Calculated properties

compound; case; theory; remark; result
methylated amorphous SiO2 (a model of SiOCH), with 2.8 Si-CH3 and 1.4 OH per nm²; "tricarbonyl(2,3-dimethylbutadiene)ruthenium adsorbed on a full inhibitor layer of acetic acid (bound by AcOH + OH* → C2H3O2* + H2O; 0.7 per nm²), 1.45 nm² cell, gas at 10 Pa"; transition-state theory on optB88-vdW//r2SCAN+rVV10; "not checked against measurements; one patch of a glass that a learned potential made; the slab may have a lower form; with estimated vibrations"; log10 of the equilibrium fractional coverage by the intact molecule at 250 °C, ignoring reactions -7.3
clean Ru(0001); "NH3 adsorbed on a full inhibitor layer of acetylacetone (enol) (bound by Hacac → C5H7O2* + ½ H2; 2.5 per nm²), cell footprint 1.57 nm², gas pressure set to 10 Pa"; transition-state theory on r2SCAN+rVV10; this method missed its lab check on layers' densities and losses; log10 of the equilibrium fractional coverage by the intact molecule at 250 °C, ignoring reactions -5.7
clean W(110); "tricarbonyl(cycloheptatriene)molybdenum adsorbed on a full inhibitor layer of aniline (bound by aniline → C6H6N* + ½ H2; 2.0 per nm²), cell footprint 1.48 nm², gas pressure set to 10 Pa"; transition-state theory on rev-vdW-DF2//r2SCAN+rVV10; "not checked against measurements; with estimated vibrations"; log10 of the equilibrium fractional coverage by the intact molecule at 250 °C, ignoring reactions -6.7
β-Si3N4(0001) surface terminated with 6.0 OH nm⁻² and 6.0 NH nm⁻²; "MoO2Cl2 adsorbed on a full inhibitor layer of bis(dimethylamino)dimethylsilane (bound by SiMe2(NMe2)2 + H* → SiC4H12N* + C2H7N; 2.0 per nm²), less one molecule per cell,, cell footprint 1.50 nm², gas pressure set to 10 Pa"; transition-state theory on HSE06-D3(BJ)//r2SCAN+rVV10; "not checked against measurements; the slab has a lower form; with estimated vibrations"; log10 of the equilibrium fractional coverage by the intact molecule at 400 °C, ignoring reactions -5.2